First-principles data

Mg3CdS4 (P-6m2) was studied in HSE06@PBE, where its calculated E_gap equals 2.9 eV.

SnRb2BrClI4 (I4mm) was studied in PBE0@PBE, where its calculated E_gap equals 2.0 eV.

AlIn2As3 (I-4m2) was studied in HSE06@PBE, where its calculated E_gap equals 0.9 eV.

Within optB88-vdW, Al2GaIn3N6 (P3m1) (under biaxial strain of +1.5% in the (10-10) plane) is found to have a calculated E_gap of 0.2 eV.